We ran DFT (PBE) on cubic magnesium chloride (MgCl2) (Fm-3m) and found that its ρ is 2.44 g/cm^3, its energy relative to competing phases is 332 meV atom⁻¹ and its cohesive energy (E_coh) is 3.03 eV/atom. Experimentally, MgCl2 (R-3m) has a cohesive energy of 247 kcal/mol (total bonding energy per mole of formula units). Experimentally, MgCl2 (hexagonal, R-3m) has a density of 2.325 g/cm³ (observed).